First-principles data

Task: estimate the rSCAN result for BiHfSb (P4/nmm, no. 129) (1 + 1 superlattice) (remark: doubtful: it includes the strain energy of another functional's geometry).
Answer: formation energy per atom -0.20 eV/atom

Q: What does GGA-PBEsol give for Ni6MnBi (R-3m) (2 + 2 superlattice)?
A: The near-Fermi-level density of states (DOS, window half-width ≈ 0.4 eV) is 0.979 states/eV per atom, the spin polarization near the Fermi level is 5.52 % and the max. atomic spin moment m_s is 3.243 μB.